HfCu4Se4 (space group No. 121); r2SCAN (remark: without LO-TO splitting); highest-frequency Γ mode without LO–TO splitting: 265 1/cm
GaMnO3 (space group No. 63); r2SCAN+U (remark: without LO-TO splitting); highest-frequency Γ mode without LO–TO splitting: 674 1/cm
Ti4O3F9 (space group No. 5); PBEsol+U (remark: has imaginary modes; without LO-TO splitting); highest-frequency Γ mode without LO–TO splitting: 890 1/cm
FeMnF4 (space group No. 30); r2SCAN+U (remark: has imaginary modes; without LO-TO splitting); highest-frequency Γ mode without LO–TO splitting: 483 1/cm
AgLa2P2O (space group No. 12); r2SCAN (remark: without LO-TO splitting); highest-frequency Γ mode without LO–TO splitting: 449 1/cm
BaTi3B4O12 (space group No. 5); r2SCAN+U (remark: without LO-TO splitting); highest-frequency Γ mode without LO–TO splitting: 1348 1/cm
Ba6N3HCl2 (space group No. 164); r2SCAN+rVV10 (remark: without LO-TO splitting); highest-frequency Γ mode without LO–TO splitting: 770 1/cm
Be2SnGeAs4 (space group I-4); r2SCAN (remark: without LO-TO splitting); highest-frequency Γ mode without LO–TO splitting: 540 1/cm
CsC2AsH6Se2 (space group No. 15); r2SCAN (remark: without LO-TO splitting); highest-frequency Γ mode without LO–TO splitting: 3132 1/cm
platinum(II) sulfate (space group No. 84); r2SCAN (remark: without LO-TO splitting); highest-frequency Γ mode without LO–TO splitting: 1153 1/cm
ZrCuTlSe3 (space group No. 63); r2SCAN (remark: without LO-TO splitting); highest-frequency Γ mode without LO–TO splitting: 226 1/cm
CaBi2Ta2O9 (space group Cmc21); r2SCAN (remark: without LO-TO splitting); highest-frequency Γ mode without LO–TO splitting: 902 1/cm
SrMg3P4O14 (space group No. 14); r2SCAN (remark: without LO-TO splitting); highest-frequency Γ mode without LO–TO splitting: 1236 1/cm
ordered LiTa0.125Nb0.875O3 (space group No. 146); r2SCAN (remark: without LO-TO splitting); highest-frequency Γ mode without LO–TO splitting: 893 1/cm
ordered SrSe0.75S0.25 (space group No. 123); r2SCAN+rVV10 (remark: without LO-TO splitting); highest-frequency Γ mode without LO–TO splitting: 228 1/cm
Ba2CO3F2 (space group No. 60); r2SCAN (remark: without LO-TO splitting); highest-frequency Γ mode without LO–TO splitting: 1483 1/cm